* pristine AlN (10-10) facet, surface Al atom (bonded to 3 N, and to O of the adsorbate; level with the adsorbate-free surface's top heavy atom) beside intact adsorbed CO2, at a coverage of 1.08/nm²: r²SCAN+rVV10 shortest Al-N bond distance 1.86 Å, distance from Al to its farthest bonded N neighbor 1.90 Å, Al(surface)-O(adsorbate) bond distance 1.98 Å